At the r2SCAN level, CaPtBi [P6$_3$mc] shows an intensity reflection coefficient at 450 nm of 45 %, an intensity reflection coefficient at 550 nm of 37 %, an intensity reflection coefficient at 633 nm of 36 % and an intensity reflection coefficient at 650 nm of 38 %.